Simulation summary

Task: estimate the HSE06 on a learned potential's paths result for selenium vacancy (V_Se) diffusion in ordered MgTe0.2Se0.8 [I-4m2, no. 119] (ion charge: -2, path: the easiest).
Answer: migration barrier 1.23 eV